Computed values

Compound; Symmetry; Case; Method; Remark; Result
Si(110), with one H on each top Si atom; -; ordered monolayer of the alkyne C8H6 (Si-H* + R-C≡CH → Si-CH=CHR*, R = phenyl), 4.79 molecules per nm², 2 per cell; rev-vdW-DF2; not checked against measurements; "energy of reaction per attached molecule starting from the unfunctionalised substrate and the gas (negative if downhill) -2.43 eV; SAM formation energy per area vs the unfunctionalized surface and gas-phase precursor (favorable when negative) -11.6 eV/nm²"
amorphous ternary oxide containing indium and zinc in a mole ratio of 1 to 5; -; "O atom (bonded to 2 In and 2 Zn; 3.18 Å from the defect) at interstitial H (charge +1; as a hydroxyl; nearest metals Zn at 2.2 Å, Zn at 2.4 Å, Zn at 2.5 Å, Zn at 2.6 Å and Zn at 3.0 Å)"; r2SCAN; "such values missed their lab check; a learned potential made the glass; includes a lasting rearrangement of the glass"; "NQCC C_Q for ¹⁷O 2.50 MHz; EFG tensor asymmetry 0.49"
monoclinic HfO2; P21/c; W on Hf's site next to a vacancy of Hf, charge -1, spin 1/2, about C1 symmetry, nucleus: Hf with 7 O at 2.04 to 2.26 Å, 4.28 Å from the atom with the most spin; HSE06; this charge is never the stable one; spin-up minus spin-down electron count in the atom's Voronoi cell 0.001 electrons
2H-MoTe₂:Ti (P63/mmc, [Ti] = 5.4×10²⁰ cm⁻³, 4.17% of Mo sites); -; bulk layered crystal, periodic array of neutral dopants, at the undoped r2SCAN+rVV10 lattice, site symmetry mm2, no spin-orbit coupling; TASK on r2SCAN+rVV10 geometries; "not checked against measurements; another form is close in energy, and other methods may prefer it"; "Ti-projected weight of the conduction-band edge 1.3 %; minority-minus-majority spin splitting of the conduction band minimum (CBM) 0.077 eV"